Calculated properties

1. amorphous InGaZnO4 (cooled at 3 K/ps), O atom (bonded to 2 In and 2 Zn; 2.97 Å from the defect) at an O vacancy holding one H (charge +1; as H on metal; the missing O was bonded to 3 In and 1 Zn; nearest metals Zn at 2.0 Å, In at 2.0 Å, In at 2.7 Å, In at 3.1 Å and Ga at 3.3 Å): r2SCAN (remark: not checked against measurements; a learned potential made the glass; without the cell's charged background, about 0.2 eV higher per unit of positive charge; with the core hole its sign may differ) O 1s binding energy shift in the initial-state approximation, relative to the O mean in the pristine film -0.42 eV, initial-state oxygen 1s core-electron binding energy minus that of the same atom without the defect 0.17 eV
2. amorphous In-Ga-Zn oxide (In:Ga:Zn = 2:1:2), O atom (neighbours Zn at 1.94 Å (which has 3 O), In at 2.13 Å (4 O), In at 2.16 Å (5 O), In at 2.37 Å (5 O); 2.38 Å from the defect) at an O vacancy holding one H (charge +1; as H on metal; the missing O was bonded to 3 In and 1 Zn; nearest metals Zn at 1.8 Å, In at 2.2 Å, In at 2.4 Å, In at 2.6 Å and In at 3.2 Å): r2SCAN (remark: not checked against measurements; a learned potential made the glass; without the cell's charged background, about 0.2 eV higher per unit of positive charge; with the core hole its sign may differ) O 1s binding energy shift in the initial-state approximation, relative to the O mean in the pristine film 0.39 eV, initial-state oxygen 1s core-electron binding energy minus that of the same atom without the defect 0.44 eV
3. amorphous oxide with a metal composition of In:Ga:Zn = 1:3:6, O atom (bonded to 1 Ga and 3 Zn; 3.36 Å from the defect) at interstitial H (charge -1; as a hydroxyl; nearest metals Zn at 2.5 Å, Ga at 2.5 Å, In at 2.6 Å, Zn at 2.6 Å and Zn at 2.9 Å): r2SCAN (remark: not checked against measurements; a learned potential made the glass; metals trap two of the electrons, and in HSE06 such forms are almost never as stable as charge +1; includes a lasting rearrangement of the glass; without the cell's charged background, about 0.2 eV higher per unit of positive charge; with the core hole its sign may differ) O 1s binding energy shift in the initial-state approximation, relative to the O mean in the pristine film -0.13 eV, initial-state oxygen 1s core-electron binding energy minus that of the same atom without the defect -0.22 eV
4. amorphous oxide with a metal composition of In:Ga:Zn = 3:1:2, O atom (bonded to 2 In and 1 Zn; 2.77 Å from the defect) at an O vacancy holding one H (charge -1; as H on metal; the missing O was bonded to 3 In and 1 Zn; nearest metals Zn at 1.7 Å, In at 2.1 Å, In at 2.4 Å, In at 2.5 Å and In at 3.5 Å): r2SCAN (remark: not checked against measurements; a learned potential made the glass; it may ionize in a larger cell; metals trap two of the electrons, and in HSE06 such forms are almost never as stable as charge +1; without the cell's charged background, about 0.2 eV higher per unit of positive charge; with the core hole its sign may differ) O 1s binding energy shift in the initial-state approximation, relative to the O mean in the pristine film 0.24 eV, initial-state oxygen 1s core-electron binding energy minus that of the same atom without the defect -0.01 eV
5. amorphous oxide with a metal composition of In:Ga:Zn = 5:1:3, O atom (bonded to 3 In and 1 Zn; 3.22 Å from the defect) at interstitial H (charge +1; as a hydroxyl; nearest metals Zn at 2.3 Å, In at 2.6 Å, In at 2.7 Å, In at 2.8 Å and In at 2.9 Å): r2SCAN (remark: not checked against measurements; a learned potential made the glass; without the cell's charged background, about 0.2 eV higher per unit of positive charge; with the core hole its sign may differ) O 1s binding energy shift in the initial-state approximation, relative to the O mean in the pristine film 0.10 eV, initial-state oxygen 1s core-electron binding energy minus that of the same atom without the defect 0.08 eV
6. amorphous In-Ga-Zn oxide (In:Ga:Zn = 1:2:1), O atom (bonded to 1 In, 1 Ga and 2 Zn; 3.37 Å from the defect) at an O vacancy (charge 0; the missing O was bonded to 2 Ga and 1 Zn; nearest metals Ga at 1.5 Å, Ga at 1.6 Å, Zn at 2.1 Å, Zn at 3.4 Å and Ga at 3.5 Å): r2SCAN (remark: not checked against measurements; a learned potential made the glass; with the core hole its sign may differ) O 1s binding energy shift in the initial-state approximation, relative to the O mean in the pristine film 0.17 eV, initial-state oxygen 1s core-electron binding energy minus that of the same atom without the defect 0.07 eV
7. amorphous Ga-Zn oxide (Ga:Zn = 2:1), O atom (bonded to 1 Ga and 2 Zn; 3.27 Å from the defect) at an O vacancy (charge +2; the missing O was bonded to 1 Ga and 2 Zn; nearest metals Ga at 1.9 Å, Zn at 2.9 Å, Ga at 2.9 Å, Zn at 3.0 Å and Zn at 3.1 Å): r2SCAN (remark: not checked against measurements; a learned potential made the glass; without the cell's charged background, about 0.2 eV higher per unit of positive charge; with the core hole its sign may differ) O 1s binding energy shift in the initial-state approximation, relative to the O mean in the pristine film 0.05 eV, initial-state oxygen 1s core-electron binding energy minus that of the same atom without the defect 0.26 eV
8. amorphous oxide with a metal composition of In:Ga:Zn = 4:2:3, O atom (bonded to 4 Zn; 3.37 Å from the defect) at an O vacancy holding one H (charge -1; as H on metal; the missing O was bonded to 1 In, 1 Ga and 1 Zn; nearest metals Zn at 1.8 Å, In at 1.8 Å, In at 2.8 Å, In at 2.9 Å and Ga at 3.1 Å): r2SCAN (remark: not checked against measurements; a learned potential made the glass; metals trap two of the electrons, and in HSE06 such forms are almost never as stable as charge +1; without the cell's charged background, about 0.2 eV higher per unit of positive charge; with the core hole its sign may differ) O 1s binding energy shift in the initial-state approximation, relative to the O mean in the pristine film -0.28 eV, initial-state oxygen 1s core-electron binding energy minus that of the same atom without the defect 0.10 eV
9. amorphous InZnO_x (In/Zn = 1/3), O atom (bonded to 1 In and 3 Zn; 2.91 Å from the defect) at an O vacancy holding two H (charge +2; as one H on metal and a hydroxyl; the missing O was bonded to 1 In and 3 Zn; nearest metals Zn at 1.9 Å, Zn at 1.9 Å, In at 2.4 Å, Zn at 2.5 Å and Zn at 3.0 Å): r2SCAN (remark: not checked against measurements; a learned potential made the glass; without the cell's charged background, about 0.2 eV higher per unit of positive charge; with the core hole its sign may differ) O 1s binding energy shift in the initial-state approximation, relative to the O mean in the pristine film 0.14 eV, initial-state oxygen 1s core-electron binding energy minus that of the same atom without the defect -0.09 eV
10. amorphous InGaO_x (In/Ga = 3/1), O atom (bonded to 3 In and 1 Ga; to 2 In and 1 Ga without the defect; 3.86 Å from the defect) at interstitial H (charge -1; as a hydroxyl; nearest metals Ga at 2.5 Å, In at 2.6 Å, In at 2.9 Å, Ga at 3.0 Å and In at 3.1 Å): r2SCAN (remark: not checked against measurements; a learned potential made the glass; metals trap two of the electrons, and in HSE06 such forms are almost never as stable as charge +1; without the cell's charged background, about 0.2 eV higher per unit of positive charge; with the core hole its sign may differ) O 1s binding energy shift in the initial-state approximation, relative to the O mean in the pristine film 0.40 eV, initial-state oxygen 1s core-electron binding energy minus that of the same atom without the defect 0.45 eV
11. amorphous oxide with a metal composition of In:Ga:Zn = 1:3:2, O atom (bonded to 2 Ga and 1 Zn; 2.21 Å from the defect) at interstitial H (charge -1; as a hydroxyl; nearest metals Ga at 2.4 Å, Zn at 2.6 Å, In at 3.0 Å, Ga at 3.1 Å and Zn at 3.3 Å): r2SCAN (remark: not checked against measurements; a learned potential made the glass; metals trap two of the electrons, and in HSE06 such forms are almost never as stable as charge +1; includes a lasting rearrangement of the glass; without the cell's charged background, about 0.2 eV higher per unit of positive charge; with the core hole its sign may differ) O 1s binding energy shift in the initial-state approximation, relative to the O mean in the pristine film 0.54 eV, initial-state oxygen 1s core-electron binding energy minus that of the same atom without the defect 0.33 eV
12. amorphous oxide with a metal composition of In:Ga:Zn = 2:3:1, O atom (bonded to 1 In and 2 Ga; 2.58 Å from the defect) at an O vacancy (charge +2; the missing O was bonded to 2 Ga and 1 Zn; nearest metals Zn at 1.6 Å, Ga at 2.4 Å, Ga at 2.7 Å, Zn at 3.5 Å and Ga at 3.5 Å): r2SCAN (remark: not checked against measurements; a learned potential made the glass; without the cell's charged background, about 0.2 eV higher per unit of positive charge; with the core hole its sign may differ) O 1s binding energy shift in the initial-state approximation, relative to the O mean in the pristine film -0.08 eV, initial-state oxygen 1s core-electron binding energy minus that of the same atom without the defect 0.36 eV
13. amorphous InGaO_x (In/Ga = 1/5), O atom (bonded to 1 In and 2 Ga; 2.71 Å from the defect) at interstitial H (charge +1; as a hydroxyl; nearest metals Ga at 2.3 Å, Ga at 2.4 Å, Ga at 2.5 Å, Ga at 2.8 Å and Ga at 3.4 Å): r2SCAN (remark: not checked against measurements; a learned potential made the glass; includes a lasting rearrangement of the glass; without the cell's charged background, about 0.2 eV higher per unit of positive charge; with the core hole its sign may differ) O 1s binding energy shift in the initial-state approximation, relative to the O mean in the pristine film -0.04 eV, initial-state oxygen 1s core-electron binding energy minus that of the same atom without the defect 0.06 eV
14. amorphous oxide with a metal composition of In:Ga:Zn = 10:1:1, O atom (bonded to 3 In; to 4 In without the defect; 2.65 Å from the defect) at an O vacancy (charge +2; the missing O was bonded to 3 In; nearest metals In at 2.4 Å, In at 2.6 Å, In at 2.9 Å, In at 2.9 Å and Zn at 3.2 Å): r2SCAN (remark: not checked against measurements; a learned potential made the glass; without the cell's charged background, about 0.2 eV higher per unit of positive charge; with the core hole its sign may differ) O 1s binding energy shift in the initial-state approximation, relative to the O mean in the pristine film 0.27 eV, initial-state oxygen 1s core-electron binding energy minus that of the same atom without the defect 0.09 eV
15. amorphous InGaO_x (In/Ga = 2/1), O atom (neighbours Ga at 1.89 Å (which has 4 O), Ga at 1.93 Å (4 O), In at 2.17 Å (5 O), In at 2.56 Å (5 O); 1.69 Å from the defect) at an O vacancy (charge +2; the missing O was bonded to 3 In and 1 Ga; nearest metals In at 2.1 Å, Ga at 2.1 Å, In at 2.4 Å, In at 2.7 Å and Ga at 3.1 Å): r2SCAN (remark: not checked against measurements; a learned potential made the glass; without the cell's charged background, about 0.2 eV higher per unit of positive charge; with the core hole its sign may differ) O 1s binding energy shift in the initial-state approximation, relative to the O mean in the pristine film 1.27 eV, initial-state oxygen 1s core-electron binding energy minus that of the same atom without the defect 1.48 eV
16. amorphous oxide with a metal composition of In:Ga:Zn = 5:1:6, O atom (bonded to 1 In, 1 Ga and 1 Zn; 2.83 Å from the defect) at interstitial H (charge -1; as H on metal; nearest metals Zn at 1.7 Å, In at 2.0 Å, In at 2.8 Å, In at 3.0 Å and Zn at 3.1 Å): r2SCAN (remark: not checked against measurements; a learned potential made the glass; usually not the lowest form at this charge; without the cell's charged background, about 0.2 eV higher per unit of positive charge; with the core hole its sign may differ) O 1s binding energy shift in the initial-state approximation, relative to the O mean in the pristine film -0.26 eV, initial-state oxygen 1s core-electron binding energy minus that of the same atom without the defect 0.08 eV
17. amorphous form of Ga2O3, O atom (bonded to 3 Ga; 2.41 Å from the defect) at interstitial H (charge -1; as H on metal; nearest metals Ga at 1.6 Å, Ga at 2.3 Å, Ga at 2.6 Å, Ga at 2.7 Å and Ga at 3.1 Å): r2SCAN (remark: not checked against measurements; a learned potential made the glass; usually not the lowest form at this charge; includes a lasting rearrangement of the glass; without the cell's charged background, about 0.2 eV higher per unit of positive charge; with the core hole its sign may differ) O 1s binding energy shift in the initial-state approximation, relative to the O mean in the pristine film 0.35 eV, initial-state oxygen 1s core-electron binding energy minus that of the same atom without the defect 0.10 eV
18. amorphous In-Ga-Zn oxide (In:Ga:Zn = 2:1:1), O atom (bonded to 1 In, 1 Ga and 1 Zn; to 1 In, 1 Ga and 2 Zn without the defect; 3.92 Å from the defect) at an O vacancy holding two H (charge +2; as one H on metal and a hydroxyl; the missing O was bonded to 3 In; nearest metals In at 1.9 Å, In at 2.1 Å, In at 2.3 Å, In at 3.1 Å and Ga at 3.3 Å): r2SCAN (remark: not checked against measurements; a learned potential made the glass; without the cell's charged background, about 0.2 eV higher per unit of positive charge; with the core hole its sign may differ) O 1s binding energy shift in the initial-state approximation, relative to the O mean in the pristine film 0.28 eV, initial-state oxygen 1s core-electron binding energy minus that of the same atom without the defect 0.06 eV
19. amorphous oxide with a metal composition of In:Ga:Zn = 2:2:1, O atom (bonded to 1 In and 2 Ga; 3.73 Å from the defect) at interstitial H (charge -1; as a hydroxyl; nearest metals Zn at 2.4 Å, Ga at 2.5 Å, In at 2.5 Å, In at 3.0 Å and Ga at 3.2 Å): r2SCAN (remark: not checked against measurements; a learned potential made the glass; it may ionize in a larger cell; metals trap two of the electrons, and in HSE06 such forms are almost never as stable as charge +1; without the cell's charged background, about 0.2 eV higher per unit of positive charge; with the core hole its sign may differ) O 1s binding energy shift in the initial-state approximation, relative to the O mean in the pristine film 0.07 eV, initial-state oxygen 1s core-electron binding energy minus that of the same atom without the defect -0.09 eV